{"formula": "a-Al₂O₃ with a surface OH coverage of 7.2 per nm²", "case": "MoO2Cl2 adsorbed on a full inhibitor layer of butylphosphonic acid (bound by BuPO3H2 + OH* → PC4H10O3* + H2O; 5.4 per nm²), less one molecule per cell,, supercell area of 1.11 nm²", "xc": "r2SCAN+rVV10", "remark": "not checked against measurements; includes a rearrangement of the surface; one patch of a glass that a learned potential made; the reference layer relaxed to a lower form; the slab has a lower form", "molecular adsorption energy (negative if bound) [eV]": -1.21}
{"formula": "Si(100)-(2×1) with one Si–OH and one Si–H on every dimer (same-side OH ordering along the row)", "case": "reaction O-H* + SiCl4 → O-SiCl3* + HCl (first ligand exchange), simulation cell of area 1.18 nm²", "xc": "transition-state theory on r2SCAN+rVV10", "remark": "this method missed its lab check on barriers", "log10 of the rate of crossing the barrier in s⁻¹ (from the gas at 1 Torr, per free site, 100 °C)": -2.8, "log10 of the rate of crossing the barrier in s⁻¹ (from the gas at 1 Torr, per free site, 200 °C)": -2.1, "log10 of the rate of crossing the barrier in s⁻¹ (from the gas at 1 Torr, per free site, 300 °C)": -1.6, "log10 of the rate of crossing the barrier in s⁻¹ (from the gas at 1 Torr, per free site, 400 °C)": -1.2, "log10 of the rate constant of crossing the barrier in s⁻¹ (from the adsorbed state, 100 °C)": 4.3, "log10 of the rate constant of crossing the barrier in s⁻¹ (from the adsorbed state, 200 °C)": 5.8}
{"formula": "trigonal La₂O₃", "sg": "P-3m1, trigonal", "case": "(0001) surface plane, A-type structure, 18.4 Å slab, relaxed in the 1×1 cell, cut between atomic planes 1.79 Å apart, with O outermost on both sides", "xc": "r2SCAN meta-GGA", "remark": "may be a surface state", "depth of the highest filled level below the vacuum level [eV]": 5.71}
{"formula": "fully strained (unrelaxed in-plane) epitaxial Au layer on Pt(110)", "case": "θ = 1 ML", "xc": "r2SCAN+rVV10", "remark": "the slab's magnetism may be an artefact", "work function [eV]": 5.23, "shortest distance from the first layer to substrate Pt [Å]": 2.79, "Bader charge per atom of the first layer [e]": -0.01, "magnitude of the top layer's Hirshfeld spin moment per atom [μB]": 0.00, "top layer's d-band centre relative to the Fermi level [eV]": -3.34}